Simulation summary

triclinic Y₉Cu₂Pd₂₂Au₃ [P1, triclinic], distant pair by PBEsol => shortest Cu···Cu pair distance d_min 5.197 Å
orthorhombic Ba₄CuPt₇ [Cmm2, orthorhombic], two dopants in close proximity by r2SCAN => shortest Cu···Cu pair distance d_min 2.839 Å